First-principles data

* GeRu5Sc2Si2 (P4/mbm, #127): DFT (r2SCAN) interband imaginary permittivity ε″ at 0.5 eV 28, interband imaginary permittivity ε″ at 0.75 eV 11, interband imaginary permittivity ε″ at 1 eV 8.0, interband imaginary permittivity ε″ at 1.25 eV 9.8, interband imaginary permittivity ε″ at 1.5 eV 15, interband imaginary permittivity ε″ at 2 eV 15
* Sr7CaPt2O12 (R32): hybrid DFT (HSE06) theoretical VBM–CBM gap 4.04 eV